Calculations on a neutral vacant Si site (Va_Si) (site 1 of 2) in Pt2GeSi (Pmc21, no. 26) (32 atoms/cell) with DFT-PBEsol yield a D(E) averaged from about 0.4 eV below to about 0.4 eV above E_F of 0.255 states/eV per atom.
With optB88-vdW, we obtain for substitutional Zr on the Hf site (Zr_Hf) (12-fold site) in Hf6VAs2 (P31m, no. 157) (1 of 18 replaced) a D(E) averaged from about 0.4 eV below to about 0.4 eV above E_F of 0.768 states/eV per atom.